First-principles data

PET-OMat-S (machine-learned potential) predicts that Zn$_{3}$WN$_{4}$ [I$\bar{4}$2m] has an incompressibility of 138 GPa.

DFT (PBEsol) predicts that In$_{2}$GaAlSb$_{4}$ [I$\bar{4}$2m] (remark: without LO-TO splitting) has a highest-frequency Γ mode without LO–TO splitting of 288 cm^-1.